| formula | case | functional | remark | result |
|---|---|---|---|---|
| unmodified niobium (110) | ordered monolayer of the amine C12H27N (R-NH2 → RNH2*, R = dodecyl), packing density 5.21 molecules/nm², 2 per supercell | optB88-vdW on rev-vdW-DF2 geometries | not checked against measurements | reaction energy per molecule relative to the uncoated surface and gas-phase molecules (negative = favorable) -2.23 eV |
| unmodified tantalum (110) | ordered monolayer of C6H6O (R-OH → RO* + ½ H2, R = phenyl), packing density 3.72 molecules/nm², 2 per supercell | rev-vdW-DF2 | not checked against measurements | Φ_bare 5.02 eV |